First-principles data

- AuAgPb$_{3}$ [No. 5], in the AuAgSn$_{3}$ lattice: DFT (r2SCAN) mean distance to the nearest neighbour 2.815 Å, mean distance from the Pb site to its first shell of neighbours 2.962 Å
- RuW2NbO8 [Cmmm], +4.5% uniaxial strain along [001], other dimensions held: DFT (PBEsol) mean distance to the nearest neighbour 1.997 Å, shortest distance from O to its first shell of neighbours 1.966 Å, longest distance from O to its first shell of neighbours 2.105 Å
- Fe$_{5}$Ni [No. 65], [100]–[010] shear strain: +2.25%: DFT (PBE) mean distance to the nearest neighbour 2.464 Å, shortest distance from Fe to its first shell of neighbours 2.459 Å, longest distance from Fe to its first shell of neighbours 2.488 Å
- WMoS$_{4}$, nanosheet, uniaxially strained by +1.5% along a shortest lattice vector, transverse dimensions unchanged: DFT (PBE) mean distance to the nearest neighbour 2.414 Å, height between the outermost atoms 3.117 Å, shortest distance from Mo to its first shell of neighbours 2.419 Å, longest distance from Mo to its first shell of neighbours 2.424 Å
- Ga$_{5}$PAs$_{4}$ [No. 160], +1.5% biaxial (0001) strain at constant perpendicular cell length: DFT (r2SCAN) mean distance to the nearest neighbour 2.443 Å, shortest distance from Ga to its first shell of neighbours 2.374 Å, longest distance from Ga to its first shell of neighbours 2.471 Å
- YV$_{2}$CoH$_{6}$ [No. 38], in the ScV$_{2}$CoH$_{6}$ lattice: DFT-LDA mean distance to the nearest neighbour 1.664 Å, mean distance from the Y site to its 7 nearest neighbours 2.109 Å
- CsPbSnBr5 [Fmmm], on the lattice of CsPbSnCl5: DFT (PBE) mean distance to the nearest neighbour 3.006 Å, mean distance from the Br site to its first shell of neighbours 2.980 Å
- Al$_{3}$BP$_{4}$ [No. 160], in the Al$_{3}$BAs$_{4}$ lattice: DFT-LDA mean distance to the nearest neighbour 2.282 Å, mean distance from the P site to its first shell of neighbours 2.356 Å